DFT results

KAl(CO3)2 in C2/c was studied in r2SCAN+rVV10, where its magnetic moment equals 0.00 Bohr magnetons per atom. Within r2SCAN, V5Ge2Si in I4/mcm is found to have a ρ_calc of 6.62 g/cm³, an energy above the convex hull of competing phases of -20 meV atom⁻¹, a cohesive energy Ec of 4.98 eV atom⁻¹ and a total density of states (TDOS) at EF of 0.46 per eV per atom.